Relaxed structures from a DFT study of Ta at the Σ9 (114)[1-10] symmetric tilt grain boundary in fcc Cu

They can include metastable forms and reference structures, such as a clean host or a free molecule. Learned potentials proposed many of the starting structures, and made any amorphous part.

A bicrystal and its third vector (Cu215Ta), relaxed in r2SCAN:
216
Lattice="10.1135 0 0 5.0567 10.727 -0.0036 0 -0.0078 22.9596" pbc="T T T"
Cu 5.693 7.983 0.036
Cu 8.22 7.983 0.036
Cu 10.75 7.978 0.035
Cu 13.277 7.978 0.035
Cu 3.162 4.634 0.598
Cu 5.692 4.633 0.595
Cu 8.221 4.633 0.595
Cu 10.751 4.634 0.598
Cu 0.634 0.577 1.015
Cu 3.165 0.577 1.015
Cu 5.692 0.58 1.016
Cu 8.221 0.58 1.016
Cu 4.428 6.594 1.577
Cu 6.956 6.59 1.572
Cu 9.485 6.594 1.577
Cu 12.013 6.588 1.576
Cu 4.425 9.208 2.005
Cu 6.956 9.207 2.003
Cu 9.488 9.208 2.005
Cu 12.013 9.207 2.002
Cu 3.164 2.739 2.138
Cu 5.693 2.743 2.143
Cu 8.22 2.743 2.143
Cu 10.749 2.739 2.138
Cu 3.168 5.024 3.017
Cu 5.699 5.025 3.013
Cu 8.214 5.025 3.013
Cu 10.744 5.024 3.017
Cu 1.9 0.831 3.152
Cu 4.43 0.831 3.157
Cu 6.956 0.833 3.155
Cu 9.483 0.831 3.157
Cu 5.693 7.459 3.561
Cu 8.22 7.459 3.561
Cu 10.751 7.458 3.567
Cu 13.275 7.458 3.567
Cu 1.9 3.26 4.207
Cu 4.43 3.252 4.216
Cu 6.956 3.256 4.224
Cu 9.482 3.252 4.216
Cu 5.694 9.755 4.286
Cu 8.219 9.755 4.287
Cu 10.75 9.755 4.293
Cu 13.276 9.755 4.293
Cu 4.435 5.723 5.02
Cu 6.956 5.723 5.034
Cu 9.478 5.723 5.02
Cu 12.013 5.722 5.027
Cu 3.16 1.409 5.234
Cu 5.693 1.405 5.245
Cu 8.22 1.405 5.245
Cu 10.752 1.409 5.234
Cu 4.433 8.039 5.723
Cu 6.956 8.032 5.723
Cu 9.48 8.039 5.723
Cu 12.013 8.04 5.728
Cu 3.164 3.941 6.229
Cu 10.748 3.941 6.229
Cu 5.688 3.954 6.246
Cu 8.225 3.954 6.246
Cu 6.956 10.341 6.426
Cu 9.478 10.358 6.424
Cu 12.013 10.355 6.434
Cu 14.548 10.358 6.424
Cu 3.174 6.313 7.155
Cu 5.698 6.32 7.174
Cu 8.214 6.32 7.174
Cu 10.739 6.313 7.155
Cu 1.899 2.077 7.255
Cu 4.425 2.101 7.263
Cu 6.956 2.107 7.263
Cu 9.487 2.101 7.263
Cu 5.701 8.615 7.889
Cu 8.211 8.615 7.889
Cu 10.733 8.63 7.883
Cu 13.293 8.63 7.883
Cu 4.42 4.526 8.342
Cu 6.956 4.524 8.337
Cu 9.492 4.526 8.342
Cu 12.013 4.471 8.314
Cu 0.633 0.31 8.449
Cu 3.166 0.31 8.449
Cu 5.691 0.329 8.449
Cu 8.222 0.329 8.449
Cu 3.163 2.583 9.346
Cu 5.691 2.604 9.345
Cu 8.221 2.604 9.345
Cu 10.749 2.583 9.346
Cu 4.485 6.871 9.48
Cu 6.956 6.866 9.493
Cu 9.428 6.871 9.48
Ta 12.013 6.87 9.488
Cu 6.956 9.468 9.887
Cu 9.489 9.467 9.891
Cu 12.013 9.517 9.902
Cu 14.537 9.467 9.891
Cu 3.168 4.719 10.506
Cu 10.744 4.719 10.506
Cu 5.698 4.753 10.488
Cu 8.215 4.753 10.488
Cu 0.633 0.687 10.872
Cu 3.166 0.687 10.872
Cu 5.686 0.709 10.882
Cu 8.226 0.709 10.882
Cu 1.899 2.687 11.543
Cu 4.427 2.701 11.545
Cu 6.956 2.715 11.533
Cu 9.485 2.701 11.545
Cu 5.694 8.13 11.472
Cu 8.218 8.13 11.472
Cu 10.749 8.155 11.501
Cu 13.276 8.156 11.502
Cu 4.418 6.103 12.07
Cu 6.956 6.1 12.084
Cu 9.494 6.103 12.07
Cu 12.013 6.094 12.112
Cu 6.956 10.151 12.517
Cu 9.48 10.166 12.531
Cu 12.013 10.169 12.528
Cu 14.546 10.166 12.531
Cu 3.159 4.119 13.07
Cu 5.687 4.131 13.055
Cu 8.225 4.131 13.055
Cu 10.753 4.119 13.07
Cu 3.161 1.514 13.514
Cu 5.694 1.516 13.512
Cu 8.218 1.516 13.512
Cu 10.751 1.514 13.514
Cu 6.956 7.978 13.644
Cu 4.438 7.984 13.653
Cu 9.474 7.984 13.652
Cu 12.013 7.982 13.657
Cu 4.426 5.69 14.501
Cu 6.956 5.687 14.503
Cu 9.487 5.689 14.501
Cu 12.013 5.686 14.529
Cu 5.698 9.89 14.658
Cu 8.215 9.89 14.658
Cu 10.748 9.888 14.655
Cu 13.278 9.888 14.655
Cu 1.899 3.262 15.067
Cu 4.429 3.257 15.059
Cu 6.956 3.257 15.051
Cu 9.483 3.257 15.059
Cu 5.695 7.452 15.718
Cu 8.218 7.452 15.718
Cu 10.746 7.454 15.717
Cu 13.28 7.454 15.717
Cu 1.9 0.965 15.795
Cu 4.427 0.962 15.79
Cu 6.956 0.963 15.795
Cu 9.486 0.962 15.79
Cu 3.169 4.982 16.531
Cu 5.692 4.984 16.521
Cu 8.22 4.984 16.521
Cu 10.743 4.982 16.531
Cu 4.428 9.31 16.731
Cu 6.956 9.307 16.734
Cu 9.485 9.31 16.73
Cu 12.013 9.308 16.733
Cu 3.164 2.671 17.23
Cu 5.693 2.674 17.227
Cu 8.22 2.674 17.227
Cu 10.748 2.672 17.23
Cu 4.429 6.756 17.73
Cu 6.956 6.754 17.736
Cu 9.483 6.756 17.73
Cu 12.013 6.755 17.731
Cu 0.636 0.359 17.93
Cu 3.163 0.359 17.93
Cu 5.691 0.36 17.927
Cu 8.222 0.36 17.927
Cu 4.431 4.382 18.671
Cu 6.956 4.384 18.664
Cu 9.481 4.382 18.671
Cu 12.013 4.382 18.667
Cu 5.692 8.609 18.745
Cu 8.221 8.609 18.745
Cu 10.749 8.608 18.744
Cu 13.278 8.608 18.744
Cu 1.9 2.088 19.398
Cu 4.428 2.086 19.394
Cu 6.956 2.088 19.393
Cu 9.485 2.086 19.394
Cu 3.164 6.181 19.809
Cu 5.691 6.179 19.812
Cu 8.222 6.179 19.812
Cu 10.748 6.181 19.809
Cu 6.956 10.38 19.94
Cu 9.486 10.378 19.941
Cu 12.013 10.38 19.939
Cu 14.541 10.378 19.941
Cu 4.427 8.09 20.817
Cu 6.956 8.094 20.817
Cu 9.486 8.09 20.817
Cu 12.013 8.095 20.816
Cu 3.166 3.832 20.954
Cu 5.693 3.829 20.956
Cu 8.22 3.829 20.956
Cu 10.747 3.832 20.954
Cu 0.634 1.213 21.381
Cu 3.166 1.213 21.382
Cu 5.694 1.215 21.383
Cu 8.219 1.215 21.383
Cu 4.428 5.929 21.948
Cu 6.957 5.929 21.945
Cu 9.485 5.929 21.948
Cu 12.013 5.928 21.943
Cu 6.957 9.985 22.361
Cu 9.487 9.98 22.361
Cu 12.013 9.983 22.362
Cu 14.54 9.98 22.362
Cu 1.9 2.603 22.916
Cu 4.428 2.601 22.922
Cu 6.957 2.603 22.926
Cu 9.485 2.601 22.922

A bicrystal and its third vector (Cu53Ta), relaxed in r2SCAN:
54
Lattice="2.5284 0 0 0 10.727 -0.011 0.0002 -0.0236 23.1162" pbc="T T T"
Cu 0.634 8.003 0.022
Cu 0.634 4.643 0.574
Cu 0.634 0.582 1.018
Cu 1.898 6.604 1.562
Cu 1.899 9.214 2.003
Cu 0.634 2.748 2.129
Cu 0.634 5.028 2.992
Cu 1.898 0.839 3.164
Cu 0.634 7.459 3.559
Cu 1.898 3.26 4.204
Cu 0.634 9.759 4.298
Cu 1.898 5.705 5.006
Cu 0.634 1.423 5.252
Cu 1.899 8.025 5.718
Cu 0.634 3.92 6.245
Cu 1.898 10.359 6.426
Cu 0.634 6.274 7.141
Cu 1.898 2.073 7.305
Cu 0.634 8.632 7.868
Cu 1.898 4.422 8.377
Cu 0.634 0.292 8.479
Cu 0.634 2.522 9.432
Ta 1.898 6.83 9.55
Cu 1.898 9.472 9.94
Cu 0.635 4.626 10.624
Cu 0.634 0.639 10.956
Cu 0.634 8.198 11.63
Cu 1.899 2.619 11.668
Cu 1.9 6.087 12.198
Cu 1.898 10.194 12.675
Cu 0.635 4.092 13.17
Cu 0.634 1.509 13.67
Cu 1.898 7.972 13.776
Cu 1.898 5.666 14.625
Cu 0.634 9.867 14.79
Cu 1.898 3.25 15.192
Cu 0.634 7.427 15.842
Cu 1.898 0.947 15.927
Cu 0.634 4.969 16.656
Cu 1.898 9.284 16.864
Cu 0.634 2.66 17.364
Cu 1.898 6.742 17.864
Cu 0.634 0.343 18.061
Cu 1.898 4.373 18.805
Cu 0.634 8.595 18.884
Cu 1.898 2.075 19.529
Cu 0.634 6.169 19.952
Cu 1.898 10.368 20.076
Cu 1.898 8.084 20.958
Cu 0.634 3.813 21.096
Cu 0.634 1.203 21.518
Cu 1.898 5.921 22.09
Cu 1.899 9.975 22.503
Cu 1.898 2.573 23.071
